[r2SCAN] tetragonal Ca2Pd intermetallic [I4/mcm]: Ca 3d partial density of states at the Fermi level per eV per Ca atom = 0.46, Pd 4d partial density of states at the Fermi level per eV per Pd atom = 0.094
[r2SCAN] tetragonal CoNi2Cu intermetallic [P4/mmm]: Co 3d partial density of states at the Fermi level per eV per Co atom = 1.03, Ni 3d partial density of states at the Fermi level per eV per Ni atom = 0.68, Cu 3d partial density of states at the Fermi level per eV per Cu atom = 0.17
[r2SCAN] orthorhombic hafnium tantalum carbide (Hf3TaC4) [Cmmm]: Hf 5d partial density of states at the Fermi level per eV per Hf atom = 0.17, Ta 5d partial density of states at the Fermi level per eV per Ta atom = 0.29, C 2p partial density of states at the Fermi level per eV per C atom = 0.14
[r2SCAN] tetragonal Sc5PdIn4 intermetallic [P4/mmm]: Sc 3d partial density of states at the Fermi level per eV per Sc atom = 0.83, Pd 4d partial density of states at the Fermi level per eV per Pd atom = 0.18, In 5s partial density of states at the Fermi level per eV per In atom = 0.025, In 5p partial density of states at the Fermi level per eV per In atom = 0.23
[r2SCAN] tetragonal FePd3 intermetallic [I4/mmm]: Fe 3d partial density of states at the Fermi level per eV per Fe atom = 0.33, Pd 4d partial density of states at the Fermi level per eV per Pd atom = 0.35
[r2SCAN] triclinic Zr13Ru2 intermetallic [P-1]: Zr 4d partial density of states at the Fermi level per eV per Zr atom = 0.96, Ru 4d partial density of states at the Fermi level per eV per Ru atom = 0.40
[r2SCAN] hexagonal La5MgSn3 intermetallic [P63/mcm]: La 5d partial density of states at the Fermi level per eV per La atom = 0.72, La 4f partial density of states at the Fermi level per eV per La atom = 0.075, Sn 5s partial density of states at the Fermi level per eV per Sn atom = 0.009, Sn 5p partial density of states at the Fermi level per eV per Sn atom = 0.17
[r2SCAN+rVV10] trigonal MnSbTe [P3m1]: Mn 3d partial density of states at the Fermi level per eV per Mn atom = 0.24, Sb 5s partial density of states at the Fermi level per eV per Sb atom = 0.027, Sb 5p partial density of states at the Fermi level per eV per Sb atom = 0.49, Te 5s partial density of states at the Fermi level per eV per Te atom = 0.011, Te 5p partial density of states at the Fermi level per eV per Te atom = 0.43